Computed values

When Nb on Zr's site next to interstitial H in monoclinic ZrO2 in P21/c (charge +1, spin 1/2, about C1 symmetry, nucleus: Zr with 7 O at 2.05 to 2.26 Å, 3.54 Å from the atom with the most spin) is calculated with HSE (remark: hardly checked against measurements for such a metal; the isotropic part is numerically unsure by about 3 MHz; the isotropic part lacks core polarization), the isotropic ⁹¹Zr hyperfine coupling a is -6.85 MHz.